Simulation summary

We ran HSE06+D3 on monoclinic Au₂N₂C₂SO (Pm, #6) (+3% biaxial strain in the (001) plane) and found that its maximum distance from S to its first-shell neighbors is 1.555 Å.
When monoclinic CuAg₂C₃N₃S₃ (Cm, #8) (+3.6% biaxial strain in the (001) plane) is calculated with r²SCAN, the maximum distance from S to its first-shell neighbors is 1.661 Å and the perpendicular strain ε_⊥ along the (001) normal is -1.521 %.
When Mo2ReSSe5 (Cm) (-1.6% biaxial strain in the (001) plane) is calculated with r2SCAN+D3(BJ), the maximum distance from S to its first-shell neighbors is 2.384 Å and the perpendicular strain ε_⊥ along the (001) normal is 1.199 %.
We ran HSE06+D3 on PtS2Cl2 (C2/m) (+2.4% uniaxial strain along [010]) and found that its maximum distance from S to its first-shell neighbors is 2.060 Å and its strain averaged over the two transverse directions is -0.637 %.